Simulation summary

CaYSe2 in P63/mmc by LDA (remark: doubtful: it includes the strain energy of another functional's geometry) → energy relative to the R-3m structure 51.27 meV/atom
TiSe₂ in P6₃/mmc, #194 by LDA (remark: doubtful: it includes the strain energy of another functional's geometry) → energy relative to the R-3m structure 120.6 meV/atom
NaBiS₂ in R3̄m, #166, P3̄m1 symmetry prior to optimization by PBEsol → energy relative to the R-3m structure 0.30 meV/atom
Pt3Ag5 in P4/mmm by LDA → energy relative to the R-3m structure 28.47 meV/atom
melonite (NiTe₂) by RPA@r2SCAN → energy relative to the R-3m structure -65.48 meV/atom
fcc Hf by LAK (remark: doubtful: it includes the strain energy of another functional's geometry) → energy relative to the R-3m structure 63.52 meV/atom
Au₂Cu₃ in C2/m, #12 by RPA@r2SCAN → energy relative to the R-3m structure -88.15 meV/atom
Na₂O in P6₃mc, #186 by r2SCAN+rVV10 (remark: doubtful: it includes the strain energy of another functional's geometry) → energy relative to the R-3m structure 0.94 meV/atom